DFT-r2SCAN gives an In atom (bonded to 6 O; 3.83 Å from the defect) at interstitial H (charge -1; as H on metal; nearest metals Zn at 1.6 Å, Ga at 2.0 Å, Zn at 3.0 Å, Zn at 3.1 Å and In at 3.2 Å) in amorphous InGaZnO4 of low density (5.53 g/cm³) (remark: not checked against measurements; a learned potential made the glass; usually not the lowest form at this charge; without the cell's charged background, about 0.2 eV higher per unit of positive charge; with the core hole its sign may differ) an initial-state chemical shift of the In 1s binding energy from its mean in the defect-free film of -0.30 eV and an In 1s binding energy shift in the initial-state approximation, relative to the same atom without the defect of -0.08 eV.